DFT results

We ran PBE+U on Au₄OS [#215] and found that its hole effective mass (harmonic mean over directions) is 0.380 m_e.
When GeHf₃O₈ [#10] (pressure: 3 GPa) is calculated with mBJ, the hole effective mass (harmonic mean over directions) is 2.207 m_e.
When Mo₂Se₃Te [#156] (under biaxial strain of +1% in the (0001) plane, other dimensions fixed) is calculated with DFT-LDA, the hole effective mass (harmonic mean over directions) is 0.947 m_e.
When Ge₃PbS₄ [#6] is calculated with optB88-vdW, the hole effective mass (harmonic mean over directions) is 0.855 m_e.
We ran DFT-LDA on TeZn (under biaxial strain of +3.6% in the (001) plane, other dimensions fixed) and found that its hole effective mass (harmonic mean over directions) is 0.155 m_e, its strain energy E_s is 24.34 meV per atom and its direction-averaged in-plane stress σ_ip (positive for tension) is 3.774 GPa. Measurements on unstrained TeZn (zinc blende, F-43m) find a hole mass of 0.6 m_e (single value).
We ran SCAN on Zr3SiO8 [Immm] and found that its hole effective mass (harmonic mean over directions) is 1.735 m_e.
When Cl₆PbSnZn [#149] (in the CdSnPbCl₆ lattice) is calculated with WC (remark: doubtful), the hole effective mass (harmonic mean over directions) is 0.708 m_e.
When AlGaLu₂O₆ [#12] is calculated with GGA-PBE, the hole effective mass (harmonic mean over directions) is 2.190 m_e.
When CdZnS2 [P-4m2] is calculated with GLLB-SC, the hole effective mass (harmonic mean over directions) is 0.397 m_e.
We ran r2SCAN meta-GGA on NO₈TaY₂ [#8] (remark: doubtful) and found that its hole effective mass (harmonic mean over directions) is 3.414 m_e.
We ran revPBE+D3(BJ) on PbCdSSe [R3m] and found that its hole effective mass (harmonic mean over directions) is 0.450 m_e.
When 4H-CSi ((0001) in-plane biaxial strain of -2.4%) is calculated with r2SCAN meta-GGA, the hole effective mass (harmonic mean over directions) is 0.686 m_e. When unstrained CSi (4H, P63mc) is measured, the hole mass is 1 m_e (density-of-states).
When orthorhombic CrO₄V (uniaxial [001] strain of -0.5%) is calculated with SCAN (remark: doubtful), the hole effective mass (harmonic mean over directions) is 2.088 m_e.
When CdHgMg₂Te₄ [#8] ((010) in-plane biaxial strain of +2%) is calculated with revPBE+D3(BJ), the hole effective mass (harmonic mean over directions) is 0.252 m_e, the strain energy E_s is 4.261 meV per atom and the direction-averaged in-plane stress σ_ip (positive for tension) is 1.132 GPa.
When R-phase BiFeO₃ (under biaxial strain of +2.25% in the (0001) plane, other dimensions fixed) is calculated with r2SCAN meta-GGA (remark: doubtful), the hole effective mass (harmonic mean over directions) is 1.530 m_e.
We ran revPBE on O₄ScTa [#115] and found that its hole effective mass (harmonic mean over directions) is 1.219 m_e.
When AlSb (under biaxial strain of +3% in the (001) plane, other dimensions fixed) is calculated with GGA-PBE, the hole effective mass (harmonic mean over directions) is 0.121 m_e, the strain energy E_s is 17.65 meV per atom and the direction-averaged in-plane stress σ_ip (positive for tension) is 2.922 GPa. In the lab, unstrained AlSb (F-43m) shows a hole mass of 0.4 m_e.
When BaHf₂O₆Pb [#123] ((001) in-plane biaxial strain of -1.6%) is calculated with GGA-PBE (remark: doubtful), the hole effective mass (harmonic mean over directions) is 1.793 m_e.
We ran GGA-PBE on HfO₈TiZr₂ [#21] (remark: doubtful) and found that its hole effective mass (harmonic mean over directions) is 2.894 m_e.
We ran GGA-PBEsol on GaInN₄Y₂ [#6] (remark: doubtful) and found that its hole effective mass (harmonic mean over directions) is 1.994 m_e.
When BaSnO2 [P4mm] is calculated with rVV10 (remark: doubtful), the hole effective mass (harmonic mean over directions) is 0.916 m_e.
We ran r2SCAN+D3(BJ) on Al₂AsP [#160] and found that its hole effective mass (harmonic mean over directions) is 0.341 m_e, its G_Hill is 48.42 GPa, its E_VRH is 122.1 GPa, its second-order elastic constant C11 is 159.3 GPa and its second-order elastic constant C12 is 53.27 GPa.
We ran GGA-PBE on HfO₄Si [#3] (uniaxial [010] strain of -2.25%) (remark: doubtful) and found that its hole effective mass (harmonic mean over directions) is 3.247 m_e.
When Hf₃O₈Zr [#25] is calculated with r2SCAN meta-GGA (remark: doubtful), the hole effective mass (harmonic mean over directions) is 1.280 m_e.